Within r2SCAN+U+rVV10, MnGa2I8 [C2/m] is found to have a mh* along b of 2.4 m0, an effective mass of holes at an angle of 20° to [10−1] of 4.9 m0 and an effective mass of holes at an angle of 20° to [101] of 8.0 m0.